DFT results

β-Si<sub>3</sub>N<sub>4</sub>(0001) (NH<sub>2</sub>: 6.0 nm⁻², NH: 6.0 nm⁻²), gain peak (mostly the bend of NH bonded to Mo and Si) in the infrared difference spectrum (after less before, reacting groups only, field normal to the surface, 20 cm-1 line width) of the step N-H* + Mo(NtBu)2(NMe2)2 → N-Mo(NtBu)2(NMe2)* + HNMe2, in-plane cell area of 1.5 nm²
functional: r2SCAN+rVV10
remark: not checked against measurements; the product may have lower forms
infrared intensity gained (per cell, as that of one line of the same height): 54 km/mol

α-cristobalite SiO2(101) with 4.9 single silanols per nm², gain peak (mostly the O-H stretch of OH bonded to Hf; the lower in wavenumber of 2 such) in the infrared difference spectrum (after less before, reacting groups only, field normal to the surface, 20 cm-1 line width) of the step O-HfCl(OH)2* + H2O → O-Hf(OH)3* + HCl (earlier: HfCl4 binds at O-H and loses Cl as HCl, then H2O replaces the grafted group's Cl with OH, releasing HCl (twice)), 1.6 nm² cell
functional: r2SCAN+rVV10
remark: not checked against measurements; the product may have lower forms
infrared intensity gained (per cell, as that of one line of the same height): 2.5 km/mol